First-principles data

TiCoNi2 in Amm2 by r2SCAN, at 300 K with vibrations -> r2SCAN volume at 300 K including vibrational effects 11.57 Å³/atom
ordered Hf0.5Ti0.5W2 in F-43m, #216 by r2SCAN -> mass density 15.04 g/cc, signed distance to the hull of all other phases (positive above) 61 meV/atom, cohesive energy 7.21 eV atom⁻¹, density of states at the Fermi level 0.36 per eV per atom
CuCrO4 in Cmcm by r2SCAN+U, with HSE06's ε∞ -> εs 7.7
intermetallic Cu2Al3(11-20) surface in P-3m1, #164 by r2SCAN -> work function Φ 4.56 eV
Sc3ZrO in R3m, (10-17) surface by r2SCAN -> surface energy γ 1.42 J/m^2
ZnTiV(PO4)3 in R3c, #161 by r2SCAN+U (remark: without scattering by spins) -> lattice thermal conductivity along the a axis at 300 K from the Boltzmann transport equation with r2SCAN+U 1.74 W m-1 K-1, b-axis lattice thermal conductivity κl at T = 300 K from Boltzmann transport theory at the r²SCAN+U level 1.81 W m-1 K-1, c-axis lattice thermal conductivity at 300 K from the Boltzmann transport equation with r2SCAN+U 1.73 W m-1 K-1, phonon thermal conductivity κph in the direction where it is highest, from the Boltzmann equation with r2SCAN+U at 300 K 1.87 W m-1 K-1, average κL at 300 K without isotope scattering (r2SCAN+U, phonon BTE) 1.80 W m-1 K-1
ordered CdSn0.5Ge0.5P2 in I-4, #82 by TASK -> theoretical bandgap 1.66 eV
Na2Ni3O5 in P-1 by Boltzmann equation in r2SCAN+U -> coherence fraction κC/κL at 300 K (r2SCAN+U, BTE) 5.33 %, mean relative phonon linewidth at 300 K (r2SCAN+U) 1.3 %
ordered CdGeAs0.5P1.5(30-1) surface in C2, #5 by r2SCAN -> ionization potential (IP) 5.30 eV
Zn2MnPd2O8 in C2/m by r2SCAN (remark: without LO-TO splitting) -> top zone-centre optical mode 678 cm-1
Mg6Ni16Ge7 in Fm-3m by r2SCAN -> atomic volume 12.9 Å³/atom
tin sulfide Sn3S4 in C2/m, #12 by HSE06 -> theoretical bandgap 0.74 eV
W2Fe21C6 in Fm-3m by r2SCAN -> maximum on-site magnetic moment 2.91 Bohr magnetons, μ0M 1.73 T, magnitude of the spin polarization at the Fermi level 70 %, energy of the lowest non-ferromagnetic order relative to the ferromagnetic state 39 meV per magnetic atom
neodymium copper silicide NdCu2Si2 in I4/mmm, #139 by r2SCAN -> ΔHf -0.63 eV atom⁻¹
intermetallic LiLa3Al2 in P-3m1, #164 by r2SCAN -> width of the hyperbolic energy window 0.00 eV, chroma C* 3, lightness L* 80.2, CIELAB red–green component 2, b* (yellowness/blueness) -3, lowest principal plasma energy 1.82 eV
NaMg2Al6VSi6O19(BO3)3(OH)3 in Cm by HSE06 -> theoretical bandgap 3.26 eV
ordered Hf0.5Zr0.5N in R-3m, #166 by r2SCAN -> mass density 10.45 g/cc, signed distance to the hull of all other phases (positive above) 49 meV/atom, cohesive energy 7.35 eV atom⁻¹, density of states at the Fermi level 0.31 per eV per atom
KZnP in P63/mmc, (11-23) surface by r2SCAN -> surface energy γ 0.55 J/m^2
scandium zinc germanide Sc2ZnGe2 in P4/mbm, #127, (221) facet by r2SCAN -> surface energy γ 1.26 J/m^2
chalcopyrite-type BeSiP2 by r2SCAN+rVV10 -> atomic volume 16.6 Å³/atom
2H β-gallium selenide, temperature: 600, carriers: electrons, doping: 19 by AMSET, without screening, in r2SCAN with spin-orbit coupling -> AMSET-calculated electron mobility μe at 600 K 55 cm² V⁻¹ s⁻¹, S (AMSET, ne = 10¹⁹ cm⁻³, T = 600 K) -414 μV K⁻¹, n-type PF_max at 600 K calculated with AMSET 40.1 μW/(cm K²)
intermetallic Fe2Ir(110) surface in I4/mmm, #139 by r2SCAN -> work function Φ 4.91 eV
LaY3S6 in R-3 by r2SCAN -> high-frequency dielectric constant ε∞ (r2SCAN) 5.41
D019 lanthanum trialuminide by Meep, on r2SCAN -> dense L/S contrast of the mask 92.0 %, mask-induced best-focus difference between two pitches 16.2 nm